DFT results

Q: What does HSE06 give for RhIr₃ (space group No. 65)?
A: The density of states N(E) averaged over approximately EF ± 0.2 eV is 0.790 states/eV per atom and the mean carrier speed at the Fermi energy is 7.363 10⁵ m/s.

Q: What does r²SCAN give for Hf₂MoNi (space group No. 123)?
A: The density of states N(E) averaged over approximately EF ± 0.2 eV is 0.827 states/eV per atom and the mean carrier speed at the Fermi energy is 3.756 10⁵ m/s.

Q: What does r2SCAN+SOC give for MgAu2ZnAl (space group P3m1)?
A: The density of states N(E) averaged over approximately EF ± 0.2 eV is 0.236 states/eV per atom.

Q: What does AM05 give for AlB₃N₃As (space group No. 160)?
A: The density of states N(E) averaged over approximately EF ± 0.2 eV is 0.110 states/eV per atom.

Q: What does HSE06 give for HfMnAuRh (space group F-43m) (on the lattice of HfMnRuRh)?
A: The density of states N(E) averaged over approximately EF ± 0.2 eV is 0.422 states/eV per atom, the spin polarisation in the vicinity of the Fermi level is -8.87 % and the highest spin moment of any atom is 4.390 Bohr magnetons.

Task: estimate the HISS result for Ti6O (space group P-31m).
Answer: density of states N(E) averaged over approximately EF ± 0.2 eV 0.436 states/eV per atom

Task: estimate the HSE06 result for Ni₃In₂Se₂ shandite ((112̄0)-plane biaxial strain: -2.25%, cell clamped out of plane).
Answer: density of states N(E) averaged over approximately EF ± 0.2 eV 0.254 states/eV per atom, energy relative to the unstrained structure 10.68 meV atom⁻¹ and ⟨σ∥⟩ (tension positive) -4.704 GPa

Task: estimate the LDA result for AuSbSe₂ (space group No. 166) (in the AuIrSe₂ lattice).
Answer: density of states N(E) averaged over approximately EF ± 0.2 eV 0.113 states/eV per atom

Q: What does AM05 give for SrCo₃Ga₂ (space group No. 191) (in the SrIr₃Ga₂ lattice)?
A: The density of states N(E) averaged over approximately EF ± 0.2 eV is 1.505 states/eV per atom, the spin polarisation in the vicinity of the Fermi level is -69.86 % and the highest spin moment of any atom is 0.968 Bohr magnetons.

Task: estimate the r²SCAN result for PtNiCuAl3 (space group P3m1) (+2.4% uniaxial strain along [1-100], other dimensions held).
Answer: density of states N(E) averaged over approximately EF ± 0.2 eV 0.241 states/eV per atom, direction-averaged ωp 5.971 eV, ρ × λ (directional average) 12.57 10⁻¹⁶ Ω m² and uniaxial tensile stress (negative in compression) 6.143 GPa

Task: estimate the SCAN+rVV10 result for Hf₂ZnN (space group No. 194).
Answer: density of states N(E) averaged over approximately EF ± 0.2 eV 0.368 states/eV per atom

Q: What does MS-PBEl give for ordered GaP₀.₂Sb₀.₈ (space group No. 160)?
A: The density of states N(E) averaged over approximately EF ± 0.2 eV is 0.033 states/eV per atom.

Q: What does LDA give for MgSnTe₂ (space group No. 166) (1 GPa)?
A: The density of states N(E) averaged over approximately EF ± 0.2 eV is 0.043 states/eV per atom.

Experimentally, unstrained Mn3Pt (Cu3Au type, Pm-3m) has an ordered moment of 3 μB (for Mn, 77 K, atomically ordered).
Q: What does LAK give for Cu3Au-type Mn₃Pt (ε_[110] = +1.2%, uniaxial)?
A: The density of states N(E) averaged over approximately EF ± 0.2 eV is 0.478 states/eV per atom, the mean carrier speed at the Fermi energy is 4.830 10⁵ m/s, the spin polarisation in the vicinity of the Fermi level is -36.61 % and the highest spin moment of any atom is 3.964 Bohr magnetons.

Q: What does HSE06 give for TaWSe2Te2 (space group P3m1) (-1% biaxial strain in the (0001) plane)?
A: The density of states N(E) averaged over approximately EF ± 0.2 eV is 0.380 states/eV per atom.

Q: What does WC give for V₆NiPt (space group No. 200)?
A: The density of states N(E) averaged over approximately EF ± 0.2 eV is 1.416 states/eV per atom.